* bare 4H-SiC(11-20), O atom (bonded to H and C, and to Si of the surface) of intact adsorbed EtOH, coverage 0.93 per nm²: PBEsol ΔSCF on r2SCAN+rVV10 geometries (remark: not checked against measurements; at best metastable, as a reacted form is lower) core-level O 1s binding-energy shift (relative to O bonded to H and C in gaseous EtOH) 0.31 eV
* amorphous Al2O3 on amorphous SiO2, O atom (bonded to 3 Al at 1.78 to 1.83 Å; 2.5 Å from the defect's centre; 0.6 Å into the amorphous Al2O3 from the interface) at interstitial H (charge -1; 1.4 Å into the amorphous SiO2 from the interface) in a stack: PBEsol ΔSCF on HSE06 geometries (remark: atoms' shifts narrowly missed their lab check; one small model of the interface) core-level O 1s binding-energy shift (relative to the same atom without the defect) -0.89 eV, initial-state part of the O 1s shift (relative to the same atom without the defect) -0.81 eV, final-state (screening) part of the O 1s shift (relative to the same atom without the defect) -0.08 eV
* baddeleyite-type HfO2, vacancy-Nb pair (V(Hf)–Nb(Hf)), charge -3, atom: O with 2 Hf at 1.93 to 2.00 Å, 2.1 Å from the defect: HSE06 ΔSCF on r2SCAN geometries (remark: such values missed their lab check) core-level O 1s binding-energy shift (relative to the same site in the perfect crystal) -1.67 eV, core-level O 1s binding-energy shift (relative to the mean over O's sites in the perfect crystal) -1.93 eV
* hexagonal La2O3 (P-3m1), vacancy-Y pair (V(La)–Y(La)), charge -3, atom: O with 1 Y at 2.19 Å and 2 La at 2.28 Å, 2.2 Å from the defect: r2SCAN ΔSCF (remark: such values missed their lab check) core-level O 1s binding-energy shift (relative to the same site in the perfect crystal) -0.63 eV, core-level O 1s binding-energy shift (relative to the mean over O's sites in the perfect crystal) -0.50 eV, initial-state part of the O 1s shift (relative to the same site in the perfect crystal) -0.69 eV, final-state (screening) part of the O 1s shift (relative to the same site in the perfect crystal) 0.06 eV
* In-Ga-Zn oxide (amorphous, 10:1:1 metal atomic ratio), O atom (neighbours In at 2.11 Å (which has 5 O), In at 2.15 Å (6 O), In at 2.23 Å (4 O), In at 2.38 Å (6 O); 1.89 Å from the defect) at an O vacancy (charge 0; the missing O was bonded to 3 In; nearest metals In at 2.1 Å, In at 2.2 Å, In at 2.8 Å, In at 3.6 Å and In at 3.6 Å): r2SCAN ΔSCF (remark: not checked against measurements; a learned potential made the glass; it may ionize in a larger cell; includes a lasting rearrangement of the glass) core-level O 1s binding-energy shift (relative to its element's mean in the defect-free film) 0.05 eV
* amorphous Ga2O3, O atom (of a hydroxyl; neighbours Ga at 1.96 Å (which has 5 O), Ga at 1.97 Å (6 O), Ga at 2.33 Å (5 O); H at 0.966 Å; 0.97 Å from the defect) at interstitial H (charge -1; as a hydroxyl; nearest metals Ga at 2.5 Å, Ga at 2.6 Å, Ga at 2.9 Å, Ga at 3.2 Å and Ga at 3.2 Å): LAK ΔSCF on r2SCAN geometries (remark: a learned potential made the glass; it may ionize in a larger cell; metals trap two of the electrons; without the cell's charged background, about 0.2 eV higher per unit of positive charge) core-level O 1s binding-energy shift (relative to its element's mean in the defect-free film) 1.16 eV
* non-crystalline In2O3, O atom (neighbours In at 2.10 Å (which has 6 O), In at 2.15 Å (6 O), In at 2.18 Å (5 O), In at 2.45 Å (6 O); 2.57 Å from the defect) at interstitial H (charge -1; as H on metal; nearest metals In at 1.9 Å, In at 2.0 Å, In at 2.8 Å, In at 3.3 Å and In at 3.6 Å): LAK ΔSCF on r2SCAN geometries (remark: not checked against measurements; a learned potential made the glass; usually not the lowest form at this charge; without the cell's charged background, about 0.2 eV higher per unit of positive charge) core-level O 1s binding-energy shift (relative to its element's mean in the defect-free film) -0.74 eV
* In-Ga-Zn oxide (amorphous, 5:1:6 metal atomic ratio), O atom (neighbours In at 2.09 Å (which has 5 O), Zn at 2.15 Å (4 O), Zn at 2.16 Å (5 O), In at 2.26 Å (6 O)), quenched sample no. 5, free of defects: LAK ΔSCF on r2SCAN geometries (remark: not checked against measurements; a learned potential made the glass) core-level O 1s binding-energy shift (relative to its element's mean in the defect-free film) 0.03 eV
* amorphous In-Ga-Zn oxide (In:Ga:Zn = 2:3:1), O atom (of a hydroxyl; neighbours Ga at 1.87 Å (which has 4 O), In at 2.26 Å (5 O), In at 2.45 Å (5 O); H at 1.032 Å; 1.03 Å from the defect) at interstitial H (charge -1; as a hydroxyl; nearest metals Ga at 2.3 Å, Ga at 2.4 Å, In at 2.7 Å, In at 2.8 Å and In at 3.0 Å): r2SCAN ΔSCF (remark: a learned potential made the glass; metals trap two of the electrons, and in HSE06 such forms are almost never as stable as charge +1; includes a lasting rearrangement of the glass; without the cell's charged background, about 0.2 eV higher per unit of positive charge) core-level O 1s binding-energy shift (relative to its element's mean in the defect-free film) 1.36 eV
* amorphous In-Zn oxide (In:Zn = 1:1), O atom (neighbours Zn at 1.95 Å (which has 4 O), Zn at 1.95 Å (4 O), In at 2.08 Å (6 O), In at 2.53 Å (5 O); 2.95 Å from the defect) at an O vacancy holding one H (charge -1; as H on metal; the missing O was bonded to 1 In and 2 Zn; nearest metals Zn at 1.7 Å, Zn at 1.9 Å, In at 2.1 Å, Zn at 3.3 Å and Zn at 3.5 Å): LAK ΔSCF on r2SCAN geometries (remark: not checked against measurements; a learned potential made the glass; it may ionize in a larger cell; metals trap two of the electrons, and in HSE06 such forms are almost never as stable as charge +1; without the cell's charged background, about 0.2 eV higher per unit of positive charge) core-level O 1s binding-energy shift (relative to its element's mean in the defect-free film) 0.00 eV
* surface-hydroxylated anatase TiO2(001) (4.7 OH_t/nm²), O atom (in C3H9O3Ti; bonded to C and Ti, and to Ti of the surface) of the adsorbed product of the step O-H* + Ti(OMe)4 → O-Ti(OMe)3* + MeOH, adsorbed at a surface density of 0.78 × 10¹⁴ per cm²: PBEsol ΔSCF on r2SCAN+rVV10 geometries (remark: not checked against measurements; the real surface's full reconstruction is left out; the product may have lower forms) core-level O 1s binding-energy shift (relative to O bonded to C and Ti in gaseous Ti(OMe)4) 0.25 eV
* β-Si3N4(0001) (6.0 NH2/nm², 6.0 NH/nm²), O atom (in a molecule with no bond to the surface; bonded to C and Si; accepting an H bond from N; one of 3 alike) of intact adsorbed SiPh(OMe)3, adsorbed at a surface density of 0.67 × 10¹⁴ per cm²: r2SCAN ΔSCF on r2SCAN+rVV10 geometries (remark: not checked against measurements) core-level O 1s binding-energy shift (relative to O bonded to C and Si in gaseous SiPh(OMe)3) -0.75 eV, initial-state part of the O 1s shift (relative to O bonded to C and Si in gaseous SiPh(OMe)3) 0.24 eV, final-state (screening) part of the O 1s shift (relative to O bonded to C and Si in gaseous SiPh(OMe)3) -0.99 eV
* bare α-Al2O3(0001), O atom (bonded to C; one of 3 alike) of intact adsorbed dicobalt hexacarbonyl tert-butylacetylene, coverage 0.73 per nm²: PBEsol ΔSCF on r2SCAN+rVV10 geometries (remark: not checked against measurements; a bond of the surface opens; less sure, as electrons probably drifted into a level that the hole pulls down) core-level O 1s binding-energy shift (relative to O bonded to C in gaseous CCTBA) -0.16 eV
* amorphous SiO2 on amorphous InGaZnO4, O atom (bonded to 2 Ga at 1.81 to 1.82 Å with an angle of 151°; 1.9 Å from the defect's centre; 3.9 Å into the amorphous InGaZnO4 from the interface) at a Ga vacancy with added 2 H (charge -1; 2.4 Å into the amorphous InGaZnO4 from the interface) in a stack: r2SCAN ΔSCF on HSE06 geometries (remark: atoms' shifts narrowly missed their lab check; one small model of the interface; includes a wider rearrangement of the stack; atoms move off their sites) core-level O 1s binding-energy shift (relative to the same atom without the defect) -1.02 eV
* SiO2/Si(001), O atom (bonded to 2 Si at 1.64 to 1.66 Å with an angle of 154°; 2.2 Å from the defect's centre; 0.5 Å into the amorphous SiO2 from the interface) at a regular Si-Si bond with added F (charge -1; 0.3 Å into the amorphous SiO2 from the interface) in a stack: PBEsol ΔSCF on HSE06 geometries (remark: atoms' shifts narrowly missed their lab check; one small model of the interface; the passivant doesn't stay bonded at the defect) core-level O 1s binding-energy shift (relative to the same atom without the defect) -0.43 eV, initial-state part of the O 1s shift (relative to the same atom without the defect) -0.46 eV, final-state (screening) part of the O 1s shift (relative to the same atom without the defect) 0.03 eV
* Ru(0001), with a quarter layer of O in hcp hollows (2×2), O atom (bonded to W, and to Ru of the surface) of intact adsorbed WOCl4, coverage 0.99 per nm²: PBEsol ΔSCF on r2SCAN+rVV10 geometries (remark: not checked against measurements; at best metastable, as a reacted form is lower) core-level O 1s binding-energy shift (relative to O bonded to W in gaseous WOCl4, after adding the adsorbate-free surface's work function) -2.93 eV
* amorphous In-Ga mixed oxide with a molar In-to-Ga ratio of 1:2, O atom (neighbours Ga at 1.87 Å (which has 4 O), Ga at 1.88 Å (4 O), Ga at 1.91 Å (4 O)), quenched sample no. 5, free of defects: r2SCAN ΔSCF (remark: not checked against measurements; a learned potential made the glass) core-level O 1s binding-energy shift (relative to its element's mean in the defect-free film) 0.63 eV
* (101) face of alpha-cristobalite SiO2 carrying 4.9 hydroxyls per square nanometre as single silanols, O atom (in C4H13N2OV; bonded to H and V; accepting 2 H bonds from O) of the adsorbed product of the step O-V(NMe2)3* + H2O → O-V(NMe2)2(OH)* + HNMe2 (earlier: V(NMe2)4 binds at O-H and loses NMe2 as HNMe2), adsorbed at a surface density of 0.61 × 10¹⁴ per cm²: r2SCAN ΔSCF on r2SCAN+rVV10 geometries (remark: not checked against measurements; the product may have lower forms) core-level O 1s binding-energy shift (relative to O bonded to 2 H in gaseous H2O) -2.08 eV, initial-state part of the O 1s shift (relative to O bonded to 2 H in gaseous H2O) 0.81 eV, final-state (screening) part of the O 1s shift (relative to O bonded to 2 H in gaseous H2O) -2.89 eV
* MgO (Fm-3m), Cu on Mg's site, charge -1, atom: O with 5 Mg at 2.00 to 2.08 Å and 1 Cu at 2.23 Å, 2.2 Å from the defect: r2SCAN ΔSCF (remark: such values missed their lab check) core-level O 1s binding-energy shift (relative to the perfect crystal) -0.85 eV, initial-state part of the O 1s shift (relative to the perfect crystal) -0.63 eV, final-state (screening) part of the O 1s shift (relative to the perfect crystal) -0.22 eV
* melt-quenched amorphous InGaZnO4 (quench rate 270 K/ps), O atom (neighbours Zn at 2.03 Å (which has 5 O), In at 2.05 Å (6 O), In at 2.14 Å (4 O); 3.57 Å from the defect) at an O vacancy with one H 3.0 Å away (charge -1; as H on metal; the missing O was bonded to 1 In, 1 Ga and 1 Zn; the metals nearest to the vacant site are Zn at 1.6 Å, In at 2.0 Å, Ga at 2.5 Å, Zn at 3.1 Å and Zn at 3.5 Å): LAK ΔSCF on r2SCAN geometries (remark: not checked against measurements; a learned potential made the glass; it may ionize in a larger cell; metals trap two of the electrons, and in HSE06 such forms are almost never as stable as charge +1; includes a lasting rearrangement of the glass; without the cell's charged background, about 0.2 eV higher per unit of positive charge) core-level O 1s binding-energy shift (relative to its element's mean in the defect-free film) -1.54 eV
* amorphous In-Ga mixed oxide with a molar In-to-Ga ratio of 3:1, O atom (neighbours Ga at 1.89 Å (which has 4 O), Ga at 1.97 Å (4 O), In at 2.23 Å (6 O), In at 2.43 Å (5 O); 3.97 Å from the defect) at an O vacancy (charge +2; the missing O was bonded to 2 In and 2 Ga; nearest metals Ga at 2.0 Å, Ga at 2.1 Å, In at 2.6 Å, In at 2.7 Å and In at 3.6 Å): r2SCAN ΔSCF (remark: not checked against measurements; a learned potential made the glass; without the cell's charged background, about 0.2 eV higher per unit of positive charge) core-level O 1s binding-energy shift (relative to its element's mean in the defect-free film) 1.05 eV
* amorphous HfO2/monolayer WSe2 stack, O atom (bonded to 4 Hf at 2.12 to 2.26 Å; 2.4 Å from the defect's centre; 6.5 Å into the amorphous HfO2 from the interface) at an O vacancy (charge 0; 4.2 Å into the amorphous HfO2 from the interface) in a stack: HSE06 ΔSCF on HSE06+D3(BJ) geometries (remark: atoms' shifts narrowly missed their lab check; one small model of the interface) core-level O 1s binding-energy shift (relative to the mean line inside the amorphous HfO2 without the defect) 0.22 eV
* amorphous In-Zn mixed oxide with a molar In-to-Zn ratio of 1:2, O atom (neighbours Zn at 1.97 Å (which has 4 O), Zn at 2.08 Å (5 O), In at 2.17 Å (6 O), Zn at 2.37 Å (4 O); 2.57 Å from the defect) at interstitial H (charge -1; as H on metal; nearest metals Zn at 1.6 Å, In at 1.8 Å, Zn at 2.3 Å, Zn at 3.3 Å and In at 3.4 Å): HSE06 ΔSCF on r2SCAN geometries (remark: not checked against measurements; a learned potential made the glass; usually not the lowest form at this charge; without the cell's charged background, about 0.2 eV higher per unit of positive charge) core-level O 1s binding-energy shift (relative to its element's mean in the defect-free film) -0.71 eV
* amorphous Ga-Zn mixed oxide with a molar Ga-to-Zn ratio of 5:1, O atom (neighbours Ga at 1.88 Å (which has 5 O), Ga at 1.88 Å (5 O), Ga at 1.93 Å (5 O); 3.79 Å from the defect) at interstitial H (charge -1; as H on metal; nearest metals Ga at 1.6 Å, Ga at 2.1 Å, Ga at 2.5 Å, Ga at 3.0 Å and Ga at 3.7 Å): r2SCAN ΔSCF (remark: not checked against measurements; a learned potential made the glass; usually not the lowest form at this charge; includes a lasting rearrangement of the glass; without the cell's charged background, about 0.2 eV higher per unit of positive charge) core-level O 1s binding-energy shift (relative to its element's mean in the defect-free film) -0.92 eV
* amorphous In-Ga oxide (In:Ga = 1:5), O atom (neighbours Ga at 1.93 Å (which has 5 O), Ga at 1.96 Å (4 O), In at 2.10 Å (6 O), In at 2.28 Å (6 O); 3.58 Å from the defect) at an O vacancy (charge +2; the missing O was bonded to 3 Ga; nearest metals Ga at 1.6 Å, Ga at 2.4 Å, Ga at 3.1 Å, In at 3.3 Å and Ga at 3.6 Å): r2SCAN ΔSCF (remark: not checked against measurements; a learned potential made the glass; includes a lasting rearrangement of the glass; without the cell's charged background, about 0.2 eV higher per unit of positive charge) core-level O 1s binding-energy shift (relative to its element's mean in the defect-free film) 0.19 eV
* amorphous In-Ga mixed oxide with a molar In-to-Ga ratio of 2:1, O atom (neighbours Ga at 1.96 Å (which has 5 O), In at 2.08 Å (6 O), In at 2.08 Å (5 O); 2.61 Å from the defect) at an O vacancy holding one H (charge +1; as H on metal; the missing O was bonded to 4 In; nearest metals In at 2.2 Å, In at 2.2 Å, In at 2.4 Å, In at 2.6 Å and In at 3.6 Å): HSE06 ΔSCF on r2SCAN geometries (remark: not checked against measurements; a learned potential made the glass; without the cell's charged background, about 0.2 eV higher per unit of positive charge) core-level O 1s binding-energy shift (relative to its element's mean in the defect-free film) -0.43 eV
* Hf0.5Zr0.5O2/SiO2 on Si(001), O atom (bonded to 2 Si at 1.62 to 1.69 Å with an angle of 140°; 3.4 Å from the defect's centre; 1.0 Å into the amorphous SiO2 from the Si/SiO2 interface at the channel's upper face) at a Si dangling bond (backed by three Si) (charge -1; 0.2 Å into the Si from the Si/SiO2 interface at the channel's upper face) in a stack: r2SCAN ΔSCF on HSE06 geometries (remark: atoms' shifts narrowly missed their lab check; one small model of the interface) core-level O 1s binding-energy shift (relative to the same atom without the defect) -0.53 eV
* amorphous Ga-Zn mixed oxide with a molar Ga-to-Zn ratio of 1:1, O atom (of those within 4 Å) whose 1s level changes most at an O vacancy holding two H (charge 0): HSE06 ΔSCF on r2SCAN geometries (remark: not checked against measurements; a learned potential made the glass; some sites include a lasting rearrangement of the glass) core-level O 1s binding-energy shift (relative to its element's mean in the defect-free film, mean over 8 sites) 0.05 eV, core-level O 1s binding-energy shift (relative to its element's mean in the defect-free film, lowest of 8 sites) -0.95 eV, core-level O 1s binding-energy shift (relative to its element's mean in the defect-free film, highest of 8 sites) 0.57 eV, scatter (1σ) of the core-level O 1s binding-energy shift (over 8 sites) 0.55 eV
* In-Ga-Zn oxide (amorphous, 3:1:1 metal atomic ratio), O atom (neighbours Zn at 2.07 Å (which has 4 O), In at 2.10 Å (5 O), In at 2.27 Å (4 O), In at 2.29 Å (6 O); 1.7 Å from the defect) at an O vacancy (charge +2; the missing O was bonded to 2 In and 2 Zn; nearest metals In at 2.0 Å, In at 2.2 Å, Zn at 2.6 Å, Zn at 2.9 Å and Zn at 3.1 Å): HSE06 ΔSCF on r2SCAN geometries (remark: not checked against measurements; a learned potential made the glass; includes a lasting rearrangement of the glass; without the cell's charged background, about 0.2 eV higher per unit of positive charge) core-level O 1s binding-energy shift (relative to its element's mean in the defect-free film) 0.61 eV
* amorphous In-Zn mixed oxide with a molar In-to-Zn ratio of 2:1, O atom (of a hydroxyl; neighbours Zn at 2.05 Å (which has 4 O), In at 2.21 Å (5 O), In at 2.26 Å (4 O); H at 0.975 Å; 0.97 Å from the defect) at interstitial H (charge -1; as a hydroxyl; nearest metals Zn at 2.5 Å, Zn at 2.6 Å, Zn at 2.6 Å, In at 2.7 Å and In at 2.8 Å): r2SCAN ΔSCF (remark: a learned potential made the glass; it may ionize in a larger cell; metals trap two of the electrons, and in HSE06 such forms are almost never as stable as charge +1; without the cell's charged background, about 0.2 eV higher per unit of positive charge) core-level O 1s binding-energy shift (relative to its element's mean in the defect-free film) 1.69 eV
* uncovered (111) face of CoSi2 with a terminal silicon–cobalt–silicon trilayer, O atom (bonded to C and Ti, and to Si of the surface; one of 3 alike) of intact adsorbed Ti(OMe)4, adsorbed at a surface density of 0.91 × 10¹⁴ per cm²: r2SCAN ΔSCF on r2SCAN+rVV10 geometries (remark: not checked against measurements) core-level O 1s binding-energy shift (relative to O bonded to C and Ti in gaseous Ti(OMe)4, after adding the adsorbate-free surface's work function) 1.22 eV, initial-state part of the O 1s shift (relative to O bonded to C and Ti in gaseous Ti(OMe)4, after adding the adsorbate-free surface's work function) 3.43 eV, final-state (screening) part of the O 1s shift (relative to O bonded to C and Ti in gaseous Ti(OMe)4, after adding the adsorbate-free surface's work function) -2.21 eV
* 4H-SiC(11-20) with an overlayer of SiO2, O atom (bonded to 2 Si at 1.62 to 1.65 Å with an angle of 118°; 4.5 Å from the defect's centre; 0.5 Å into the amorphous SiO2 from the interface) at an O vacancy (charge 0; 1.7 Å into the amorphous SiO2 from the interface) in a stack: HSE06 ΔSCF (remark: atoms' shifts narrowly missed their lab check; one small model of the interface) core-level O 1s binding-energy shift (relative to the mean line inside the amorphous SiO2 without the defect) -0.73 eV